Calculations on TaVSe5 in #107 (pressurized to 2 GPa) with DFT-r2SCAN yield a density of electronic states g(E) within roughly 0.2 eV on either side of the Fermi level of 0.606 states/eV per atom.
With revPBE, we obtain for Lu6AuIn in #200 a density of electronic states g(E) within roughly 0.2 eV on either side of the Fermi level of 1.079 states/eV per atom.
Calculations on PbSnBr4 in #166 with DFT (LDA) yield a computed band gap E_g of 1.98 eV.
Calculations on ScCu2InO4 in #10 with DFT-PBE yield a static ε_r of 12.0.
Calculations on Y4CrGa12 in #229 with DFT-PBE yield a computed k-mesh bandgap (can be wider than the actual bandgap, values under 0.1 eV given as 0) of 0.00 eV.
Calculations on GdNbO4 in I41/amd with DFT-HSE06 yield a net magnetic moment μ of 1.17 μB per atom.
Calculations on CuGaHfTiO6 in #146 with SevenNet-l3i5 (machine-learned potential) (remark: without LO-TO splitting) yield a highest optical phonon frequency at Γ of 642 1/cm.
With DFT-PBE, we obtain for Ag2CuSn in Pmn21 (-2.4% biaxial strain in the (001) plane) a density of electronic states g(E) within roughly 0.2 eV on either side of the Fermi level of 0.269 states/eV per atom, an energy difference ΔE with respect to the unstrained lattice of 6.155 meV per atom and an average in-plane stress (σ_xx + σ_yy)/2 (tensile > 0) of -1.896 GPa.